First-principles data

monoclinic HfO2 [P21/c, no. 14], C atom occupying an O lattice site next to a C atom occupying an O lattice site, charge +1, spin 1/2, on the O site with 3 Hf at a mean 2.08 Å and the O site with 3 Hf at a mean 2.08 Å, about C1 symmetry, nucleus: Hf with 6 O at 2.05 to 2.21 Å and 1 C at 2.36 Å, 2.36 Å from the atom with the most spin / HSE (remark: hardly checked against measurements for such a metal; the orbital term is left out, and may be large; the isotropic part lacks core polarization) / ¹⁷⁷Hf Fermi contact hyperfine interaction -10.3 MHz / b(¹⁷⁷Hf) in A∥ = a + 2b 2.08 MHz